| formula | symmetry | system | theory | calculated band gap [eV] | experiment |
|---|---|---|---|---|---|
| Mg2SnBr6 (magnesium tin bromide) | - | two-dimensional crystal | HSE06 | 3.79 | - |
| Ge2Au2Te5 | P-3m1 | ε_[1-100] = -0.8%, uniaxial | LDA | 0.00 | - |
| YInGa4Al2N8 | Pm | -2.4% uniaxial strain along [100] | PBE | 1.57 | - |
| CoPd | P3m1 | no spin | PBE | 0.00 | Pd0.5Co0.5 (alloy): band gap = 0 eV (metallic, no gap) |
| ordered SnS1.5Se0.5 | P3m1 | under biaxial strain of -0.5% in the (0001) plane | optB88-vdW | 0.57 | - |
| Mg2Zn3O5 | R3m | at 3 GPa | PBEsol | 1.32 | Zn0.6Mg0.4O (alloy, wurtzite, P63mc): optical gap = 4.35 eV (film, 298 K, approximate, excitonic absorption edge, barrier layers, optical transmittance) |
| Sr-Eu compound SrEu | Cmmm | [010], [001] shear strain component = +3% | PBE+D3(BJ)+U | 0.00 | - |
| BaCaTi2O6 | Fm-3m | +3% biaxial strain in the (110) plane | HSEsol | 3.01 | - |